Calculated properties

| Compound | Case | Theory | Remark | Result |
|---|---|---|---|---|
| HfO2/SiO2 on a Si(110) substrate | Si dangling bond (backed by three Si, a centre of the Pb family) near the interface, 0.7 Å into the Si from interface 1, the upper (110) face of Si against SiO2, total charge 0, reaction: Si• + H2 → Si-H + H | LC-ωPBE | one path at one site in one model; an end point may not be fully relaxed; the same calculation in HSE06 missed its lab check | energy of the reaction-path starting point relative to the neutral dangling bond and H2 at infinite separation 0.24 eV; transition-state energy, ETS, with the bare neutral dangling bond and H2 in the gas phase as the energy zero 1.15 eV; energy change from the isolated neutral dangling bond and gaseous H2 to the final state 1.03 eV; ΔE of reaction, isolated reactants to isolated products 0.98 eV |
| a Si dangling bond (backed by three O) near the interface of SiO2 on Si(001) under 1.5% biaxial tension | 3.6 Å into the amorphous SiO2 from interface 2, total charge 0, reaction: Si• + H2 → Si-H + H | r2SCAN | one path at one site in one model; the same calculation in HSE06 missed its lab check | energy of the reaction-path starting point relative to the neutral dangling bond and H2 at infinite separation -0.02 eV; transition-state energy, ETS, with the bare neutral dangling bond and H2 in the gas phase as the energy zero 0.45 eV; energy change from the isolated neutral dangling bond and gaseous H2 to the final state 0.38 eV; ΔE of reaction, isolated reactants to isolated products 0.45 eV |
| an N dangling bond (backed by two Si) near the interface of Si3N4 on Si(001) | 0.4 Å into the Si from interface 1, total charge 0, reaction: N• + H2 → N-H + H | HSE06 | one path at one site in one model; the released atom ends up bonded, not free; the reactants have a lower arrangement; not checked against measurements | energy of the reaction-path starting point relative to the neutral dangling bond and H2 at infinite separation 0.76 eV |
| a Ge dangling bond (backed by two Si and one Ge) near the interface of SiO2 on relaxed Si0.25Ge0.75(001) | 1.4 Å into the Si0.25Ge0.75 from interface 1, total charge 0, reaction: Ge• + H2 → Ge-H + H | HISS | one path at one site in one model; the released atom ends up bonded, not free; the same calculation in HSE06 missed its lab check | energy of the reaction-path starting point relative to the neutral dangling bond and H2 at infinite separation 0.15 eV; transition-state energy, ETS, with the bare neutral dangling bond and H2 in the gas phase as the energy zero 1.53 eV; energy change from the isolated neutral dangling bond and gaseous H2 to the final state 0.38 eV; ΔE of reaction, isolated reactants to isolated products 1.37 eV |
| near-interface Ge dangling-bond defect backed by one Ge and two Si at SiO2 on relaxed Si0.5Ge0.5(001) | 0.5 Å into the Si0.5Ge0.5 from interface 2, total charge 0, reaction: Ge• + H2 → Ge-H + H | HISS | one path at one site in one model; the released atom ends up bonded, not free; the same calculation in HSE06 missed its lab check | energy of the reaction-path starting point relative to the neutral dangling bond and H2 at infinite separation 0.00 eV; transition-state energy, ETS, with the bare neutral dangling bond and H2 in the gas phase as the energy zero 1.39 eV; ΔE of reaction, isolated reactants to isolated products 1.28 eV |
| a Si dangling bond (backed by three C) near the interface of SiO2 on 4H-SiC(1-100) | 0.3 Å into the 4H-SiC from interface 2, total charge 0, reaction: Si• + H2 → Si-H + H | HISS | one path at one site in one model; the same calculation in HSE06 missed its lab check | energy of the reaction-path starting point relative to the neutral dangling bond and H2 at infinite separation 0.15 eV; transition-state energy, ETS, with the bare neutral dangling bond and H2 in the gas phase as the energy zero 0.84 eV; ΔE of reaction, isolated reactants to isolated products 0.66 eV |
| (Al2Ga)≡N• dangling bond near the Si3N4/polar Al0.25Ga0.75N interfaces | 0.8 Å into the Al0.25Ga0.75N from interface 2, the N face, (000-1), of Al0.25Ga0.75N against Si3N4, total charge 0, reaction: N• + H2 → N-H + H | HISS | one path at one site in one model; the released atom ends up bonded, not free; the start is hardly a minimum; not checked against measurements | energy of the reaction-path starting point relative to the neutral dangling bond and H2 at infinite separation 0.35 eV |
| O3≡Si• dangling bond near the SiO2/Si0.75Ge0.25(001) interface, with the Si0.75Ge0.25 pseudomorphically strained to Si | 3.6 Å into the amorphous SiO2 from interface 2, total charge 0, reaction: Si• + H2 → Si-H + H | RPBE | one path at one site in one model; the same calculation in HSE06 missed its lab check | energy of the reaction-path starting point relative to the neutral dangling bond and H2 at infinite separation 0.08 eV; transition-state energy, ETS, with the bare neutral dangling bond and H2 in the gas phase as the energy zero 0.65 eV; ΔE of reaction, isolated reactants to isolated products 0.52 eV |